Computed values

Bi4P6Se18 (P21/c, no. 14), wavelength: 630, thickness: 600, diameter: 10, bias: 0.5, gap: HSE06, bands: semilocal, electron mobility: 10 by HSE06, with r²SCAN's spin-orbit correction (remark: with an input set by hand) => calculated photodiode E_g 1.56 eV
Na2O8Si3Zn (P21, no. 4) by HSE06, without spin-orbit coupling => calculated photodiode E_g 5.86 eV
Er3S6Sc (P21/m, no. 11) by HSE06, without spin-orbit coupling (remark: 4f levels left out) => calculated photodiode E_g 1.78 eV
HgIn2S4 (mercury thioindate) (Fd-3m, no. 227) by HSE06, with r²SCAN's spin-orbit correction => calculated photodiode E_g 1.50 eV
Al2InP3 (Cmc21, no. 36), wavelength: 213, thickness: 1200, diameter: 40, bias: 3, gap: HSE06, bands: semilocal by HSE06, with r²SCAN's spin-orbit correction => calculated photodiode E_g 2.52 eV
CsBeSbSe3 (Cmc21) by HSE06, with r²SCAN's spin-orbit correction => calculated photodiode E_g 1.14 eV
KAgO (I4/mmm) by HSE06, with r²SCAN's spin-orbit correction => calculated photodiode E_g 2.89 eV
AuScS2 (R-3m), wavelength: 700, thickness: 2000, diameter: 50, bias: 3, gap: HSE06, bands: semilocal by HSE06, with r²SCAN's spin-orbit correction => calculated photodiode E_g 2.06 eV
Mg2O8Te3 (C2/c, no. 15) by HSE06, with r²SCAN's spin-orbit correction => calculated photodiode E_g 4.76 eV
N6WZr3 (Cmc21, no. 36) by HSE06, with r²SCAN's spin-orbit correction => calculated photodiode E_g 2.59 eV
CaAl2O4 (calcium monoaluminate) (P21, no. 4), wavelength: 193, thickness: 2000, diameter: 50, bias: 3, gap: HSE06, bands: semilocal by HSE06, without spin-orbit coupling => calculated photodiode E_g 6.01 eV
Ag2AsS2 (Pc, no. 7) by HSE06, with r²SCAN's spin-orbit correction => calculated photodiode E_g 1.32 eV
ILaSe (Pmmn, no. 59), wavelength: 193, thickness: 2000, diameter: 50, bias: 3, gap: HSE06, bands: semilocal by HSE06, with r²SCAN's spin-orbit correction => calculated photodiode E_g 3.42 eV
Bi2MgSe4 (R-3m, no. 166) by HSE06, with r²SCAN's spin-orbit correction => calculated photodiode E_g 0.54 eV
La2GaN3 (C2/c) by HSE06, with r²SCAN's spin-orbit correction => calculated photodiode E_g 2.62 eV
GeO8Zr3 (I-42m, no. 121) by HSE06, with r²SCAN's spin-orbit correction => calculated photodiode E_g 5.72 eV
BaTeS3 (Pnma) by HSE06, with r²SCAN's spin-orbit correction => calculated photodiode E_g 2.64 eV
BiSe3Y (R3m, no. 160), wavelength: 850, thickness: 1500, diameter: 30, bias: 3, gap: HSE06, bands: hse06, hole mobility: 10, shift: 0.45 by HSE06, with r²SCAN's spin-orbit correction and a shift set by hand (remark: with an input set by hand) => calculated photodiode E_g 1.21 eV
NSbSr3 (P63/mmc, no. 194) by HSE06, with r²SCAN's spin-orbit correction => calculated photodiode E_g 1.48 eV
Sb4(P2Se6)3 (P21/c) by HSE06, with r²SCAN's spin-orbit correction => calculated photodiode E_g 2.03 eV
chalcopyrite ZnGeAs2 (I-42d), wavelength: 940, thickness: 600, diameter: 5, bias: 1.2, gap: HSE06, bands: hse06, shift: 0.1 by HSE06, with r²SCAN's spin-orbit correction and a shift set by hand (remark: with an input set by hand) => calculated photodiode E_g 1.15 eV
CdCu2O4 (I41/a, no. 88) by HSE06, with r²SCAN's spin-orbit correction => calculated photodiode E_g 1.73 eV
AlDy3S6 (Cmc21, no. 36), wavelength: 355, thickness: 2000, diameter: 80, bias: 5, gap: HSE06, bands: semilocal by HSE06, without spin-orbit coupling (remark: 4f levels left out) => calculated photodiode E_g 3.17 eV
CIPS (copper indium phosphorus sulfide) (Cc, no. 9) by HSE06, with r²SCAN's spin-orbit correction => calculated photodiode E_g 2.58 eV